compound	symmetry	system	method	workfunction [eV]
PtO	P42/mmc	(211) surface	r²SCAN	5.92
PrRu2Si2	No. 139	(001) surface plane	r²SCAN	2.08
wilkmanite (trinickel tetraselenide)	No. 12	(101) surface plane	r2SCAN+rVV10	5.33
Nb3W	No. 71	(103) surface plane	r²SCAN	3.76
CoNiGa8	No. 123	(001) surface plane, without spin polarization	r²SCAN	3.91
MgAl3	No. 166	(10-11) surface plane	r²SCAN	3.96
HfZn2Al	No. 123	(110) surface plane	GGA-PBEsol	4.20
rutile iridium(IV) oxide	-	(101) surface plane	r²SCAN	5.33
TiWRe2	No. 166	(01-12) surface plane	GGA-PBEsol	4.14
TaNiIr	Pnma	(112) surface, no spin	r²SCAN	4.26
CuAuO2	P21/c	(111) surface	r2SCAN+U	5.95
Th2CBr2	No. 166	(0001) surface plane	r2SCAN+rVV10	4.13
CdIn	P63/mmc	(10-11) surface	r2SCAN+rVV10	4.09
Co5Pt	No. 166	(02-21) surface plane	r²SCAN	4.91
Ti3O	R-3c	(11-23) surface	r²SCAN	3.93
AgO	C2/m	(100) surface	r²SCAN	5.80
TiMoB4	No. 71	(102) surface plane	r²SCAN	4.48
Ba3Au4Al4	No. 71	(114) surface plane	r²SCAN	3.02
SrPtAl4Si2	No. 123	(001) surface plane	r²SCAN	2.44
Nb6InSb	No. 200	(111) surface plane	r²SCAN	3.81
DyPdAgZn	No. 216	(110) surface plane	GGA-PBEsol	3.77
Hf2TiPt3Zn3	No. 63	(130) surface plane	GGA-PBEsol	4.29
BaNi2Ge2	I4/mmm	(102) surface, no spin	r²SCAN	3.79
Ni4BeSi	No. 123	(113) surface plane, without spin polarization	r²SCAN	5.03